Relaxed structures from a DFT study of interstitial Ge at the Lomer edge dislocation in Ge (Fd-3m)

They can include metastable forms and reference structures, such as a clean host or a free molecule. Learned potentials proposed many of the starting structures, and made any amorphous part.

The defect in the dipole's cell (Ge561, charge -2), relaxed in r2SCAN:
561
Lattice="19.962 -20.1924 -2.0262 19.9653 20.1924 1.9898 0 0 16.0607" pbc="T T T"
Ge 37.585 -0.663 -0.058
Ge 20.085 -18.02 -0.024
Ge 22.18 -16.58 -0.024
Ge 18.225 -16.509 -0.023
Ge 20.501 -12.26 -0.021
Ge 24.505 -12.273 -0.021
Ge 16.588 -12.212 -0.021
Ge 12.656 -12.094 -0.018
Ge 26.566 -10.851 -0.022
Ge 14.659 -10.769 -0.018
Ge 18.56 -10.794 -0.02
Ge 22.506 -10.817 -0.02
Ge 8.644 -6.776 -0.012
Ge 12.637 -6.774 -0.016
Ge 16.509 -6.611 -0.018
Ge 20.376 -6.501 -0.021
Ge 24.387 -6.474 -0.027
Ge 28.45 -6.381 -0.034
Ge 32.619 -6.287 0.01
Ge 10.64 -5.476 -0.013
Ge 6.781 -5.266 -0.011
Ge 14.5 -5.265 -0.015
Ge 18.343 -5.06 -0.016
Ge 22.306 -5.037 -0.017
Ge 26.327 -4.966 -0.016
Ge 30.462 -4.86 0.01
Ge 34.819 -4.943 -0.042
Ge 9.405 -1.309 -0.012
Ge 11.895 -1.309 -0.013
Ge 5.66 -0.819 -0.009
Ge 15.647 -0.818 -0.017
Ge 1.655 -0.736 -0.012
Ge 19.663 -0.745 -0.019
Ge 23.68 -0.692 -0.019
Ge 27.779 -0.576 0.007
Ge 31.185 -1.871 0.794
Ge 33.421 -1.749 1.839
Ge 35.118 -3.483 1.948
Ge 19.717 -19.428 1.982
Ge 18.386 -15.107 1.988
Ge 22.351 -15.15 1.986
Ge 20.416 -13.681 1.988
Ge 24.436 -13.735 1.986
Ge 16.525 -13.581 1.988
Ge 10.64 -9.433 1.993
Ge 14.657 -9.428 1.99
Ge 18.555 -9.399 1.989
Ge 22.495 -9.37 1.99
Ge 26.552 -9.36 1.993
Ge 30.591 -9.33 1.988
Ge 8.627 -8.108 1.996
Ge 12.652 -8.106 1.992
Ge 16.581 -7.981 1.991
Ge 20.483 -7.922 1.99
Ge 24.49 -7.922 1.991
Ge 28.549 -7.841 2.004
Ge 10.642 -4.174 1.995
Ge 6.878 -3.904 1.997
Ge 14.409 -3.903 1.994
Ge 18.132 -3.644 1.991
Ge 22.047 -3.616 1.991
Ge 26.003 -3.54 2.003
Ge 8.875 -2.596 1.996
Ge 12.411 -2.6 1.996
Ge 5.209 -2.215 1.999
Ge 16.077 -2.214 1.993
Ge 19.99 -2.151 1.992
Ge 23.916 -2.112 1.994
Ge 27.898 -2.05 2.021
Ge 37.256 -2.086 1.954
Ge 8.289 1.976 2.001
Ge 13.014 1.976 1.995
Ge 4.132 2.121 2.004
Ge 17.17 2.119 1.989
Ge 21.18 2.159 1.99
Ge 25.129 2.218 1.991
Ge 36.139 2.277 1.961
Ge 28.848 2.582 1.978
Ge 32.4 2.606 1.974
Ge 10.651 3.25 1.999
Ge 6.319 3.504 2.003
Ge 14.982 3.507 1.994
Ge 19.083 3.612 1.991
Ge 23.061 3.645 1.989
Ge 26.832 3.881 1.98
Ge 34.407 3.909 1.967
Ge 30.614 4.166 1.974
Ge 8.622 7.831 2.003
Ge 12.663 7.838 2
Ge 16.738 7.93 1.993
Ge 20.752 7.925 1.986
Ge 24.663 7.971 1.982
Ge 28.593 8.095 1.978
Ge 10.639 9.346 2.004
Ge 14.673 9.359 1.998
Ge 18.743 9.377 1.988
Ge 22.69 9.395 1.983
Ge 26.588 9.419 1.98
Ge 30.605 9.421 1.975
Ge 24.735 13.582 1.979
Ge 16.819 13.743 1.985
Ge 20.858 13.7 1.982
Ge 22.899 15.135 1.981
Ge 18.922 15.166 1.983
Ge 29.985 -3.477 2.102
Ge 20.072 -18.025 3.992
Ge 22.171 -16.582 3.992
Ge 18.204 -16.524 3.993
Ge 20.501 -12.258 3.995
Ge 24.504 -12.275 3.997
Ge 16.587 -12.21 3.995
Ge 12.654 -12.093 3.997
Ge 26.565 -10.855 4.002
Ge 14.658 -10.768 3.997
Ge 18.56 -10.792 3.997
Ge 22.506 -10.816 3.998
Ge 8.643 -6.776 4.005
Ge 12.636 -6.774 4.001
Ge 16.509 -6.611 4
Ge 20.376 -6.5 4.001
Ge 24.389 -6.474 4.009
Ge 28.479 -6.364 4.041
Ge 32.639 -6.289 3.976
Ge 10.639 -5.476 4.003
Ge 6.781 -5.266 4.005
Ge 14.499 -5.265 4.001
Ge 18.343 -5.059 3.999
Ge 22.308 -5.038 4
Ge 26.336 -4.972 4.012
Ge 34.816 -4.926 3.963
Ge 9.401 -1.309 4.005
Ge 11.892 -1.307 4.003
Ge 5.649 -0.819 4.009
Ge 15.645 -0.817 4.002
Ge 1.632 -0.738 4.009
Ge 19.659 -0.745 4.002
Ge 23.672 -0.694 4.007
Ge 37.539 -0.675 3.972
Ge 27.758 -0.57 4.01
Ge 33.503 -0.493 3.953
Ge 7.874 0.561 4.008
Ge 13.422 0.563 4.004
Ge 3.779 0.704 4.011
Ge 17.516 0.706 3.999
Ge 21.536 0.758 4.001
Ge 25.555 0.823 4.004
Ge 35.693 0.877 3.973
Ge 29.363 1.257 3.964
Ge 31.873 1.294 3.963
Ge 10.648 4.784 4.008
Ge 6.449 4.964 4.012
Ge 14.845 4.967 4.002
Ge 18.9 5.044 3.998
Ge 22.88 5.06 3.996
Ge 26.745 5.249 3.987
Ge 34.479 5.266 3.978
Ge 30.609 5.467 3.982
Ge 8.6 6.318 4.012
Ge 12.692 6.322 4.007
Ge 16.813 6.467 4.002
Ge 20.844 6.499 3.995
Ge 24.73 6.597 3.989
Ge 28.607 6.762 3.986
Ge 32.607 6.767 3.979
Ge 18.745 10.83 3.995
Ge 22.691 10.792 3.99
Ge 26.589 10.761 3.988
Ge 14.675 10.856 4.008
Ge 24.665 12.21 3.988
Ge 16.743 12.282 3.995
Ge 20.761 12.272 3.99
Ge 12.658 12.367 4.015
Ge 19.173 16.6 3.986
Ge 23.111 16.552 3.99
Ge 21.254 18.05 3.987
Ge 30.503 -4.855 4.079
Ge 32.999 -1.952 5.936
Ge 19.697 -19.436 5.995
Ge 22.348 -15.151 6.001
Ge 18.381 -15.109 5.995
Ge 20.414 -13.682 6
Ge 24.434 -13.736 6.004
Ge 16.519 -13.584 6
Ge 10.639 -9.434 6.009
Ge 14.655 -9.428 6.006
Ge 18.553 -9.4 6.006
Ge 22.495 -9.37 6.008
Ge 26.547 -9.37 6.021
Ge 30.597 -9.325 6.002
Ge 8.626 -8.108 6.012
Ge 12.65 -8.106 6.008
Ge 16.579 -7.982 6.007
Ge 20.482 -7.924 6.008
Ge 24.49 -7.929 6.015
Ge 28.542 -7.859 6.033
Ge 10.645 -4.172 6.011
Ge 6.87 -3.903 6.013
Ge 14.421 -3.901 6.009
Ge 18.169 -3.641 6.007
Ge 22.137 -3.606 6.007
Ge 26.23 -3.502 6.012
Ge 34.964 -3.482 5.979
Ge 30.585 -3.231 6.011
Ge 8.872 -2.597 6.012
Ge 12.418 -2.598 6.011
Ge 5.194 -2.217 6.014
Ge 16.099 -2.215 6.008
Ge 20.042 -2.15 6.007
Ge 24.044 -2.109 6.011
Ge 37.162 -2.099 5.973
Ge 28.202 -1.976 6.015
Ge 8.285 1.976 6.017
Ge 13.012 1.977 6.012
Ge 4.123 2.119 6.021
Ge 17.169 2.118 6.007
Ge 21.175 2.16 6.008
Ge 25.125 2.218 6.009
Ge 36.108 2.252 5.981
Ge 28.836 2.563 5.977
Ge 32.383 2.585 5.978
Ge 10.649 3.25 6.016
Ge 6.314 3.503 6.019
Ge 14.979 3.508 6.011
Ge 19.08 3.614 6.008
Ge 23.057 3.644 6.006
Ge 26.831 3.877 5.989
Ge 34.388 3.897 5.98
Ge 30.602 4.152 5.981
Ge 8.622 7.83 6.022
Ge 12.662 7.836 6.015
Ge 16.739 7.929 6.01
Ge 20.752 7.926 6.002
Ge 24.663 7.971 5.997
Ge 28.592 8.095 5.993
Ge 10.639 9.344 6.022
Ge 14.673 9.356 6.015
Ge 18.743 9.377 6.002
Ge 22.69 9.394 5.998
Ge 26.587 9.419 5.995
Ge 30.604 9.422 5.99
Ge 24.735 13.581 5.997
Ge 20.859 13.7 5.999
Ge 16.82 13.753 5.997
Ge 22.899 15.135 5.996
Ge 18.924 15.168 5.993
Ge 20.066 -18.028 8.001
Ge 22.166 -16.586 8.004
Ge 18.2 -16.527 7.992
Ge 20.505 -12.252 8.003
Ge 24.504 -12.276 8.016
Ge 16.584 -12.211 8.007
Ge 12.649 -12.098 8.01
Ge 26.566 -10.856 8.024
Ge 14.653 -10.772 8.011
Ge 18.558 -10.794 8.011
Ge 22.509 -10.814 8.012
Ge 8.645 -6.775 8.019
Ge 12.64 -6.772 8.015
Ge 16.518 -6.608 8.014
Ge 20.394 -6.495 8.014
Ge 24.424 -6.457 8.015
Ge 28.549 -6.309 8.018
Ge 32.653 -6.293 8.008
Ge 10.642 -5.475 8.018
Ge 6.781 -5.266 8.02
Ge 14.506 -5.265 8.016
Ge 18.357 -5.059 8.014
Ge 22.335 -5.037 8.014
Ge 26.391 -4.958 8.02
Ge 34.816 -4.944 7.989
Ge 30.601 -4.763 8.03
Ge 9.401 -1.309 8.019
Ge 11.894 -1.307 8.018
Ge 5.642 -0.82 8.023
Ge 15.653 -0.819 8.016
Ge 1.616 -0.742 8.023
Ge 19.675 -0.748 8.015
Ge 23.702 -0.697 8.019
Ge 37.509 -0.685 7.983
Ge 27.811 -0.561 8.021
Ge 33.405 -0.551 7.964
Ge 7.87 0.56 8.023
Ge 13.426 0.561 8.019
Ge 3.769 0.701 8.026
Ge 17.526 0.704 8.014
Ge 21.552 0.755 8.014
Ge 25.581 0.82 8.016
Ge 35.639 0.839 7.973
Ge 29.362 1.294 7.999
Ge 31.859 1.305 7.992
Ge 10.648 4.784 8.025
Ge 6.447 4.965 8.028
Ge 14.844 4.969 8.018
Ge 18.9 5.043 8.015
Ge 22.879 5.061 8.011
Ge 26.745 5.245 7.999
Ge 34.471 5.263 7.986
Ge 30.603 5.458 7.99
Ge 8.6 6.317 8.029
Ge 12.691 6.324 8.023
Ge 16.814 6.466 8.018
Ge 20.844 6.5 8.01
Ge 24.731 6.595 8.003
Ge 28.606 6.759 7.998
Ge 32.6 6.763 7.99
Ge 18.744 10.831 8.008
Ge 22.691 10.79 8.006
Ge 26.589 10.759 8.004
Ge 14.67 10.865 8.017
Ge 24.665 12.208 8.004
Ge 16.743 12.287 8.007
Ge 20.761 12.272 8.006
Ge 12.657 12.391 8.021
Ge 19.11 16.598 8.004
Ge 23.086 16.553 8.005
Ge 21.213 18.046 8.004
Ge 19.707 -19.432 10.009
Ge 22.349 -15.154 10.01
Ge 18.397 -15.09 9.983
Ge 20.424 -13.673 10.002
Ge 24.433 -13.743 10.014
Ge 16.523 -13.582 10.013
Ge 10.641 -9.433 10.023
Ge 14.658 -9.428 10.018
Ge 18.559 -9.398 10.018
Ge 22.506 -9.365 10.02
Ge 26.574 -9.342 10.023
Ge 30.606 -9.318 10.02
Ge 8.628 -8.108 10.026
Ge 12.653 -8.106 10.022
Ge 16.584 -7.982 10.02
Ge 20.491 -7.922 10.021
Ge 24.505 -7.918 10.023
Ge 28.581 -7.809 10.033
Ge 10.646 -4.172 10.026
Ge 6.871 -3.903 10.027
Ge 14.425 -3.901 10.024
Ge 18.175 -3.642 10.022
Ge 22.151 -3.606 10.022
Ge 26.256 -3.498 10.027
Ge 34.958 -3.485 9.998
Ge 30.608 -3.233 10.046
Ge 8.873 -2.597 10.027
Ge 12.42 -2.599 10.025
Ge 5.193 -2.217 10.029
Ge 16.104 -2.216 10.023
Ge 20.051 -2.152 10.022
Ge 24.061 -2.111 10.025
Ge 37.156 -2.1 9.992
Ge 28.229 -1.973 10.031
Ge 32.99 -1.955 9.987
Ge 8.284 1.975 10.03
Ge 13.017 1.975 10.026
Ge 4.122 2.119 10.033
Ge 17.173 2.118 10.02
Ge 21.184 2.157 10.021
Ge 25.135 2.218 10.021
Ge 36.097 2.245 9.971
Ge 28.837 2.584 10.01
Ge 32.386 2.596 10
Ge 10.65 3.247 10.03
Ge 6.314 3.502 10.032
Ge 14.984 3.508 10.025
Ge 19.085 3.612 10.023
Ge 23.063 3.644 10.018
Ge 26.829 3.887 10.012
Ge 34.39 3.903 9.994
Ge 30.607 4.163 10.003
Ge 8.626 7.834 10.036
Ge 12.665 7.84 10.031
Ge 16.737 7.934 10.023
Ge 20.751 7.927 10.016
Ge 24.665 7.967 10.013
Ge 28.593 8.089 10.009
Ge 10.645 9.351 10.037
Ge 14.673 9.364 10.028
Ge 18.743 9.379 10.017
Ge 22.692 9.392 10.013
Ge 26.588 9.415 10.011
Ge 30.602 9.42 10.005
Ge 24.734 13.582 10.011
Ge 16.823 13.748 10.017
Ge 20.857 13.701 10.013
Ge 22.896 15.134 10.011
Ge 18.917 15.164 10.012
Ge 20.087 -18.02 12.012
Ge 22.182 -16.581 12.019
Ge 18.252 -16.479 11.986
Ge 20.5 -12.261 12.019
Ge 24.503 -12.279 12.018
Ge 16.588 -12.211 12.021
Ge 12.654 -12.094 12.026
Ge 26.564 -10.859 12.017
Ge 14.658 -10.77 12.025
Ge 18.56 -10.794 12.023
Ge 22.506 -10.821 12.021
Ge 8.646 -6.776 12.034
Ge 12.641 -6.773 12.03
Ge 16.519 -6.61 12.028
Ge 20.395 -6.496 12.028
Ge 24.427 -6.456 12.029
Ge 28.564 -6.289 12.044
Ge 32.654 -6.283 12.03
Ge 10.643 -5.476 12.033
Ge 6.783 -5.266 12.034
Ge 14.507 -5.266 12.03
Ge 18.357 -5.06 12.029
Ge 22.336 -5.037 12.03
Ge 26.395 -4.956 12.036
Ge 34.823 -4.941 12.011
Ge 9.403 -1.308 12.034
Ge 11.896 -1.307 12.033
Ge 5.645 -0.82 12.037
Ge 15.654 -0.82 12.031
Ge 1.624 -0.74 12.036
Ge 19.676 -0.747 12.028
Ge 23.706 -0.696 12.03
Ge 37.523 -0.679 11.995
Ge 27.813 -0.56 12.037
Ge 33.45 -0.525 11.981
Ge 7.873 0.56 12.037
Ge 13.429 0.561 12.033
Ge 3.776 0.703 12.04
Ge 17.526 0.704 12.027
Ge 21.555 0.753 12.028
Ge 25.584 0.823 12.029
Ge 35.672 0.867 11.976
Ge 29.373 1.29 12.017
Ge 31.871 1.305 12.008
Ge 10.65 4.784 12.037
Ge 6.451 4.964 12.04
Ge 14.845 4.968 12.032
Ge 18.899 5.046 12.028
Ge 22.88 5.059 12.025
Ge 26.745 5.244 12.025
Ge 34.473 5.268 12.002
Ge 30.606 5.457 12.017
Ge 8.604 6.318 12.041
Ge 12.694 6.324 12.037
Ge 16.812 6.47 12.032
Ge 20.844 6.499 12.024
Ge 24.731 6.594 12.023
Ge 28.607 6.756 12.019
Ge 32.6 6.764 12.01
Ge 18.746 10.83 12.025
Ge 22.692 10.79 12.02
Ge 26.59 10.76 12.017
Ge 14.675 10.864 12.037
Ge 24.666 12.209 12.018
Ge 16.747 12.285 12.026
Ge 20.762 12.272 12.02
Ge 12.667 12.387 12.047
Ge 19.106 16.597 12.021
Ge 23.085 16.553 12.02
Ge 21.21 18.044 12.02
Ge 30.622 -4.73 12.097
Ge 36.178 2.322 13.93
Ge 19.749 -19.423 14.023
Ge 18.389 -15.104 14.024
Ge 22.353 -15.149 14.028
Ge 20.418 -13.679 14.029
Ge 24.438 -13.735 14.029
Ge 16.527 -13.58 14.03
Ge 10.641 -9.433 14.038
Ge 14.657 -9.429 14.034
Ge 18.554 -9.402 14.032
Ge 22.493 -9.374 14.029
Ge 26.548 -9.369 14.02
Ge 30.597 -9.322 14.035
Ge 8.627 -8.108 14.041
Ge 12.652 -8.107 14.037
Ge 16.581 -7.983 14.035
Ge 20.482 -7.926 14.033
Ge 24.489 -7.93 14.029
Ge 28.543 -7.853 14.016
Ge 10.647 -4.172 14.041
Ge 6.875 -3.904 14.042
Ge 14.423 -3.902 14.038
Ge 18.171 -3.642 14.036
Ge 22.14 -3.605 14.035
Ge 26.239 -3.495 14.041
Ge 35.001 -3.476 14.015
Ge 8.876 -2.597 14.041
Ge 12.421 -2.599 14.04
Ge 5.2 -2.216 14.044
Ge 16.101 -2.216 14.038
Ge 20.044 -2.149 14.036
Ge 24.048 -2.109 14.04
Ge 37.19 -2.091 14.009
Ge 33.087 -1.895 14.015
Ge 8.29 1.976 14.044
Ge 13.015 1.976 14.04
Ge 4.134 2.12 14.046
Ge 17.171 2.118 14.034
Ge 21.179 2.16 14.033
Ge 25.13 2.214 14.037
Ge 28.847 2.56 14.039
Ge 32.397 2.593 14.019
Ge 10.652 3.25 14.044
Ge 6.321 3.503 14.046
Ge 14.982 3.508 14.039
Ge 19.082 3.613 14.035
Ge 23.062 3.644 14.033
Ge 26.836 3.874 14.034
Ge 34.403 3.905 14.008
Ge 30.61 4.152 14.03
Ge 8.626 7.833 14.048
Ge 12.664 7.839 14.045
Ge 16.736 7.934 14.04
Ge 20.753 7.925 14.031
Ge 24.663 7.971 14.028
Ge 28.593 8.094 14.024
Ge 14.671 9.365 14.047
Ge 18.744 9.376 14.032
Ge 22.69 9.394 14.028
Ge 26.588 9.418 14.025
Ge 30.605 9.421 14.02
Ge 24.736 13.582 14.025
Ge 16.828 13.749 14.035
Ge 20.86 13.7 14.028
Ge 22.899 15.134 14.027
Ge 18.923 15.164 14.029
Ge 28.212 -1.964 14.056
Ge 10.644 9.351 14.051
Ge 30.627 -3.152 14.156
Ge 33.739 -0.36 15.924
Ge 35.837 0.99 15.935
Ge 13.424 0.562 16.048
Ge 17.519 0.706 16.042
Ge 21.541 0.757 16.041
Ge 25.568 0.821 16.048
Ge 31.924 1.281 16.041
Ge 14.845 4.968 16.047
Ge 18.901 5.043 16.043
Ge 22.881 5.06 16.04
Ge 26.745 5.248 16.035
Ge 34.481 5.267 16.017
Ge 30.609 5.468 16.028
Ge 16.814 6.467 16.046
Ge 20.845 6.499 16.04
Ge 24.731 6.596 16.035
Ge 28.607 6.761 16.031
Ge 32.608 6.767 16.023
Ge 18.746 10.827 16.039
Ge 22.692 10.791 16.035
Ge 26.589 10.76 16.033
Ge 24.665 12.209 16.033
Ge 16.746 12.28 16.04
Ge 20.761 12.271 16.035
Ge 19.127 16.598 16.037
Ge 23.095 16.552 16.035
Ge 21.227 18.049 16.035
Ge 7.881 0.562 16.052
Ge 3.794 0.706 16.054
Ge 29.386 1.256 16.057
Ge 10.649 4.784 16.053
Ge 6.45 4.964 16.056
Ge 8.602 6.318 16.055
Ge 12.692 6.324 16.052
Ge 14.666 10.869 16.057
Ge 12.654 12.399 16.07
